Calculated properties

We ran PBEsol+SOC on Ti3RePt2 (space group P4/mmm) and found that its density of states within about 0.2 eV of the Fermi energy is 0.965 states/eV per atom.